DFT results

| crystal | case | method | remark | I<sub>IR</sub> per cell (E ⊥ surface) [km/mol] |
|---|---|---|---|---|
| α-cristobalite SiO<sub>2</sub>(101) surface with 4.9 single silanol groups per nm² | band of the bend of OH bonded to Si (mixed with the Si-O stretch of OH bonded to Si; motion of the slab's own bonds; one mode per cell) at the reacting site before the step O-H* + Ru(EtCp)(dmpd) → O-Ru(EtCp)* + Hdmpd (dmpd = 2,4-dimethylpentadienyl), slab model with a cell area of 1.6 nm² | r2SCAN+rVV10 | not checked against measurements | 2.2 |